First-principles data

We ran r2SCAN on Y2Ni [C2/m] and found that its site moments (Ni) is 0.06 μB.
We ran r2SCAN+rVV10 on Tl2LaHoS4 [P2/m] and found that its volume is 27.1 Å³/atom.
We ran r2SCAN on LaMn3Si2 [C2/m] and found that its elastic constant (C44) is 63.3 GPa, its elastic constant (C55) is 72.3 GPa, its elastic constant (C66) is 66.2 GPa, its elastic constant (C15) is -14.0 GPa, its elastic constant (C25) is 8.2 GPa and its elastic constant (C35) is 4.7 GPa.
When Cr3FeCo4 [I4/mmm] is calculated with r2SCAN, the energy of formation is 0.14 eV/atom.
We ran r2SCAN on Ba2RuOsO6 [R-3m] and found that its states at Fermi level with spin-orbit coupling is 0.31 per eV per atom.
When Ba3Sb2Se7 [C2/c] is calculated with r2SCAN+rVV10, the energy above hull is 0.0 meV/atom, the cohesive energy is 3.98 eV/atom, the density is 5.21 g/cm³ and the formation energy with spin-orbit coupling is -1.379 eV/atom.
When SrPtZn2Ge [Imm2] is calculated with r2SCAN, the volume is 19.7 Å³/atom.
When CaCoSnO4 [Imma] is calculated with HSE06, the calculated band gap is 3.16 eV.
We ran r2SCAN+rVV10 on Cs3IBr2 [P-3m1] and found that its volume is 50.0 Å³/atom.
We ran r2SCAN on Nb6GeSb [Pm-3] and found that its shear modulus is 68.4 GPa, its Young's modulus is 182 GPa, its Poisson ratio is 0.33, its density is 8.79 g/cm³, its hydrostatic bulk modulus is 182 GPa and its universal anisotropy index is 0.05.
We ran r2SCAN+rVV10 shifted to the HSE06 gap on Rb2MnGeTe4 [I-42m] and found that its refractive index at 589 nm (across c) is 2.88 and its refractive index at 589 nm (along c) is 3.51.
We ran r2SCAN on MgPdAu6 [Fmmm] and found that its electrons per atom (filled shells, Pd 4d) is 9.5, its band centre from the Fermi level (filled shells, Pd 4d) is -2.41 eV, its electrons per atom (filled shells, Au 5d) is 9.8 and its band centre from the Fermi level (filled shells, Au 5d) is -4.47 eV.
When ordered Ta2.5Nb0.5Sn [P-4m2] is calculated with r2SCAN, the reflectance (450 nm) is 51 %, the reflectance (550 nm) is 55 %, the reflectance (633 nm) is 56 % and the reflectance (650 nm) is 56 %.
When AcH(CN2) [Cmcm] is calculated with r2SCAN, the electrons per atom (filled shells, N 2p) is 3.7, the band centre from the valence band top (filled shells, N 2p) is -3.25 eV, the electrons per atom (filled shells, H 1s) is 1.2 and the band centre from the valence band top (filled shells, H 1s) is -0.76 eV.
When Sc3RhPd2Ga3 [P-62m] is calculated with r2SCAN, the energy of formation is -0.90 eV/atom.
When Tl2RuCl6 [I4/mmm] is calculated with r2SCAN+rVV10, the mean electron mass is 5.50 m_e.
We ran r2SCAN on Ta6Nb5Sb [Immm] and found that its energy of formation is -0.03 eV/atom.
We ran r2SCAN on TlCdO(AsO4) [C2/c] and found that its mean Bader basin volume (Tl) is 15.7 Å³, its mean Bader basin volume (Cd) is 15.8 Å³, its mean Bader basin volume (As) is 8.0 Å³ and its mean Bader basin volume (O) is 14.5 Å³.
We ran r2SCAN on Ti2Ga2Al [Cmc21] and found that its nearest neighbours (Ti–Ga) is 2.56 Å and its nearest neighbours (Ga–Al) is 2.61 Å.
When SrIrGa2 [Pmmn] is calculated with r2SCAN, the permittivity at 633 nm (ε1) is -2.5 and the permittivity at 633 nm (ε2) is 12.
When Ca2Pd3PtGe4 [P-4m2] is calculated with r2SCAN, the field gradient Vzz (Ca) is 0.59 ×10²¹ V/m², the field gradient's asymmetry (Ca) is 0.40, the quadrupole coupling size (Ca) is 0.582 MHz and the highest NQR line (Ca) is 0.123 MHz.
We ran r2SCAN on Y5CuIn4 [P4/mmm] and found that its energy of formation is -0.54 eV/atom.
We ran r2SCAN on Sc4MgPd3 [P4/mmm] and found that its interband ε2 (0.5 eV) is 65, its interband ε2 (0.75 eV) is 40, its interband ε2 (1 eV) is 23, its interband ε2 (1.25 eV) is 13, its interband ε2 (1.5 eV) is 8.6 and its interband ε2 (2 eV) is 7.0.
When TmPdSn [P-62m] is calculated with r2SCAN, the reflectance (450 nm) is 42 %, the reflectance (550 nm) is 47 %, the reflectance (633 nm) is 58 % and the reflectance (650 nm) is 60 %.
When BaMo2H8 [Cm] is calculated with r2SCAN, the states at the Fermi level per eV per atom of its element (Ba 5d) is 0.016, the states at the Fermi level per eV per atom of its element (Mo 4d) is 0.079 and the states at the Fermi level per eV per atom of its element (H 1s) is 0.004.
We ran r2SCAN on CaTa4N6 [Cmcm] and found that its volume is 11.4 Å³/atom.
We ran r2SCAN on Ga2Ge2O7 [C2/m] and found that its elastic constant (C44) is 72.4 GPa, its elastic constant (C55) is 59.4 GPa, its elastic constant (C66) is 62.5 GPa, its elastic constant (C15) is 42.4 GPa, its elastic constant (C25) is -4.4 GPa and its elastic constant (C35) is -21.6 GPa.
We ran r2SCAN on Li2AgBiF6 [R3] and found that its mean Bader basin volume (Li) is 2.8 Å³, its mean Bader basin volume (Ag) is 17.9 Å³, its mean Bader basin volume (Bi) is 17.6 Å³ and its mean Bader basin volume (F) is 12.9 Å³.
We ran r2SCAN+U on Ni2UO2(PO4)2 [C2/m] and found that its mean Bader charge (Ni) is 1.43 e, its mean Bader charge (U) is 3.17 e, its mean Bader charge (P) is 3.90 e and its mean Bader charge (O) is -1.38 e.
We ran r2SCAN on Sr2CaUN4 [P2/m] and found that its calculated least direct gap with spin-orbit coupling is 1.18 eV.
We ran HSE06 on Sr3PbF8 [I4/mmm] and found that its calculated least direct gap is 7.11 eV, its calculated band gap with spin-orbit coupling is 6.18 eV and its calculated least direct gap with spin-orbit coupling is 6.36 eV.
We ran r2SCAN on LaNiPdAs2 [P4/nmm] and found that its quadrupole coupling size (Ni) is 2.22 MHz and its highest NQR line (Ni) is 1.11 MHz.